| Compound | Case | Method | Remark | Energy of mixing from In5GaSe6 and Al5GaSe6 as such sheets [meV/atom] |
|---|---|---|---|---|
| Al2In3GaSe6 | 2D slab | r2SCAN meta-GGA | - | -7.733 |
| Al3In2GaSe6 | sheet | PBE+D3(BJ) | doubtful: it includes the strain energy of another functional's geometry | -10.57 |